Simulation summary

crystal & symmetry & theory & remark & enthalpy of formation [eV atom⁻¹] & experiment \\
\hline
BiCuS$_2$ & R-3m & SevenNet-0 (machine-learned potential) & - & -0.2 & BiCuS2 (Pnma): formation enthalpy -138.2 kJ/mol (298 K, EMF) \\
Pt$_2$Re$_2$Se$_5$Te$_3$ & P3m1 & LDA & doubtful: it includes the strain energy of another functional's geometry & 0.0 & - \\